DFT (r2SCAN) run on Zn4Se3Te (P3m1, trigonal) finished: electron effective mass = 0.13 electron masses
DFT (r2SCAN) run on Ge3Si3N8 (Cc, monoclinic) finished: electron effective mass = 0.38 electron masses